When an In atom (bonded to 4 O; 3.28 Å from the defect) at an O vacancy holding one H (charge +1; as H on metal; the missing O was bonded to 1 In, 1 Ga and 2 Zn; nearest metals Ga at 1.9 Å, Zn at 2.0 Å, In at 2.3 Å, Zn at 2.6 Å and Ga at 3.5 Å) in low-density a-InGaZnO4 model with ρ = 5.53 g·cm⁻³ is calculated with HSE06 on r²SCAN geometries (remark: such values missed their lab check, which had only other elements; a learned potential made the glass; the sign means little, as η is near 1), the C_Q(¹¹⁵In) is 197 MHz.